Formula	System	Theory	Remark	C_Q (e²qQ/h) of ¹⁷O [MHz]
a-InGaZnO (In:Ga:Zn = 1:1:4)	O atom (bonded to 2 Ga and 1 Zn; 3.14 Å from the defect) at an O vacancy holding two H (charge +2; as one H on metal and a hydroxyl; the missing O was bonded to 1 In and 3 Zn; nearest metals Zn at 1.9 Å, Zn at 2.0 Å, Zn at 2.4 Å, In at 2.6 Å and Ga at 3.1 Å)	HSE06 on r2SCAN geometries	such values missed their lab check; a learned potential made the glass	5.74
amorphous InGaZnO₄ generated with a cooling rate of 270 K/ps	O atom (bonded to 2 In, 1 Ga and 1 Zn; 2.97 Å from the defect) at an O vacancy holding one H (charge +1; as H on metal; the missing O was bonded to 2 In and 2 Zn; nearest metals Zn at 2.0 Å, Zn at 2.0 Å, In at 2.1 Å, Zn at 3.2 Å and Ga at 3.3 Å)	HSE06 on r2SCAN geometries	such values missed their lab check; a learned potential made the glass; includes a lasting rearrangement of the glass	3.27
amorphous In-Ga-Zn oxide (In:Ga:Zn = 3:1:2)	O atom (bonded to 2 In and 1 Zn; to 3 In and 1 Zn without the defect; 2.69 Å from the defect) at an O vacancy (charge +2; the missing O was bonded to 1 In, 1 Ga and 2 Zn; nearest metals Ga at 1.9 Å, In at 2.4 Å, Zn at 2.4 Å, Zn at 2.9 Å and Zn at 3.0 Å)	HSE06 on r2SCAN geometries	such values missed their lab check; a learned potential made the glass; includes a lasting rearrangement of the glass	-4.32
a-InGaZnO (In:Ga:Zn = 2:1:2)	O atom (bonded to 1 In and 3 Zn at 1.98 to 2.11 Å), pristine, quenched model 4	r2SCAN with semicore states	such values missed their lab check; a learned potential made the glass	-3.89